Computed values

PET-OMAD-S (machine-learned potential) predicts that SrAg4Sn (F-43m) has a compression modulus of 72 GPa.
HSE06+D3 predicts that C6H10Br2N2Pt (P21/c) (at 4 GPa) (remark: doubtful) has a direction-averaged hole mass mh (harmonic mean) of 2.315 mₑ.
OFR2 gives ScAgAlSn (Pmmm) a near-Fermi-level density of states (DOS, window half-width ≈ 0.2 eV) of 0.324 states/eV per atom and a Fermi-surface average of vF of 7.486 10⁵ m/s.
SG4 gives Ti2InTe4 (P2/m) a calculated E_gap of 0.00 eV.